Simulation summary

rev-vdW-DF2 run on Hf2Zr2TiSe10 (P3m1), neutral Zr-on-Hf antisite (site 1 of 2), 45-atom cell, from the pure elements (remark: doubtful: it includes the strain energy of another functional's geometry) finished: ΔEf = 0.04 eV
optB88-vdW run on orthorhombic CaAuAl (Pnma), neutral Al_Ca, 24-atom cell, from the pure elements (remark: doubtful: it includes the strain energy of another functional's geometry) finished: ΔEf = 1.54 eV
rev-vdW-DF2 run on tetragonal La₈Ge₅Sb (I4̄), neutral V_La (3-fold site), 28-atom cell, from the pure elements finished: ΔEf = 2.88 eV
HSE run on LaZrN2 (R-3m), neutral N interstitial, 28-atom cell, from the pure elements (remark: doubtful: it includes the strain energy of another functional's geometry) finished: ΔEf = 2.10 eV